formula, symmetry, case, functional, remark, electron work function [eV]
IrPtGe2 (iridium platinum germanide), No. 11, "(010) face, 7.4 Å film", BLYP, -, 4.41
TaAu5, P-62m, "(10-10) surface, 17.1 Å film", HSE12s, -, 5.19
LaInO (lanthanum indium oxide), No. 129, "(100) face, 4.0 Å film", r2SCAN+D4, doubtful, 2.78
Sc-Cu-In compound ScCuIn, No. 189, "(10-10) face, 6.3 Å film", vdW-DF2, -, 4.08
BaRh2Zn2, I4/mmm, "(100) surface, 9.0 Å film", HISS, -, 3.53
Sc-Ru-Sn compound ScRu4Sn6, No. 121, "(001) face, 4.9 Å film", PBEsol, -, 4.51
Co-Pt-Cu-Al compound CoPtCuAl5, No. 99, "(110) face, 10.0 Å film", PBEsol, -, 4.70
CuAuSn, F-43m, "(110) surface, 10.7 Å film", r2SCAN+SOC, -, 4.63
Ba3Sr, C2/m, "(100) surface, 9.2 Å film", vdW-DF, -, 0.56
V-Co-Ga compound VCo3Ga2, No. 123, "(101) face, 10.4 Å film", r2SCAN, -, 4.23
EuHg3, -, "(0001) film, about 8 Å thick, with La for the outermost Eu", r2SCAN, -, 3.67
Fe-Pt-Cu compound FePtCu2, No. 119, "(100) face, 7.4 Å film", HSE06, -, 4.41
MoMn2B4 (molybdenum manganese boride), No. 71, "(100) face, 4.5 Å film", BEEF-vdW, -, 5.15
Pt-Pd-Ni compound Pt2PdNi3, No. 156, "(11-20) face, 6.7 Å film", HSE06, doubtful, 4.52
Ir-Sn compound Ir3Sn4, No. 166, "(10-11) face, 10.7 Å film", rev-vdW-DF2, -, 4.50
YbPtSb, F-43m, "(110) surface, 4.6 Å film", r2SCAN, -, 3.29
Gd2AgZn, P4/mmm, "(110) surface, 5.1 Å film", HISS, -, 3.33
IrInO4, P2/c, "(001) surface, 7.9 Å film", PBEsol, -, 5.80
Sc-Ru-Pt compound Sc3RuPt2, No. 164, "(10-10) face, 11.8 Å film", HSE06, -, 3.47
Mg4AlSn, P4/mmm, "(101) surface, 15.4 Å film", MS-B86bl, -, 3.51
Sr-Au-Zn-In compound SrAu4ZnIn, No. 119, "(100) face, 10.6 Å film", PBEsol, -, 4.60
CoTi2Ge2 (cobalt titanium germanide), No. 127, "(100) face, 12.1 Å film", vdW-DF-cx, -, 4.05
Mo-Ru-Al compound MoRu3Al2, No. 123, "(110) face, 6.3 Å film", r2SCAN, -, 4.87
Ba2Ga3Si (barium gallium silicide), No. 187, "(11-20) face, 4.3 Å film", r2SCAN, -, 2.91